DFT results

Within DFT-PBEsol, an isolated Mo adatom at the B-type step (triangular microfacet) on Ti(0001) (remark: the same calculation in r2SCAN+rVV10 missed its lab check on metal adatoms; the adatom is metastable, as it's lower once it enters or rearranges the surface; the program warned about an electronic state) is found to have an adsorption energy at the step's foot, from the free atom (negative if bound) of -6.607 eV.
Within DFT-PBEsol, a stepped Mo(110) surface with a single Bi adatom at a close-packed step (remark: the same calculation in r2SCAN+rVV10 missed its lab check on metal adatoms) is found to have an adsorption energy at the step's foot, from the free atom (negative if bound) of -5.160 eV.
an isolated Mo adatom at the A step of stepped Au(111) (square microfacet) was studied in r2SCAN+rVV10 (remark: this method missed its lab check on metal adatoms; the adatom is metastable, as it's lower once it enters or rearranges the surface), where its adsorption energy at the step's foot, from the free atom (negative if bound) equals -3.487 eV.
a single Ru adatom at a B step (with a triangular microfacet) of Mg(0001) was studied in DFT-PBEsol (remark: the same calculation in r2SCAN+rVV10 missed its lab check on metal adatoms; the adatom is metastable, as it's lower once it enters or rearranges the surface; functionals disagree on its spin), where its adsorption energy at the step's foot, from the free atom (negative if bound) equals -5.557 eV.
Within r2SCAN+rVV10, an isolated Rh adatom at the A step of stepped Re(0001) (square microfacet) (remark: this method missed its lab check on metal adatoms) is found to have an adsorption energy at the step's foot, from the free atom (negative if bound) of -6.755 eV.
Within r2SCAN+rVV10, a stepped Ni(100) surface with a single Hf adatom at a close-packed step (remark: this method missed its lab check on metal adatoms; the adatom is metastable, as it's lower once it enters or rearranges the surface) is found to have an adsorption energy at the step's foot, from the free atom (negative if bound) of -7.631 eV.
Within r2SCAN+rVV10, a stepped Rh(100) surface with a single Ni adatom at a close-packed step (remark: this method missed its lab check on metal adatoms; the program warned about an electronic state; the slab's magnetism may be an artefact) is found to have an adsorption energy at the step's foot, from the free atom (negative if bound) of -4.810 eV.
Within r2SCAN+rVV10, a single Pd adatom at a close-packed step of fcc Co(100) (remark: this method missed its lab check on metal adatoms) is found to have an adsorption energy at the step's foot, from the free atom (negative if bound) of -4.670 eV.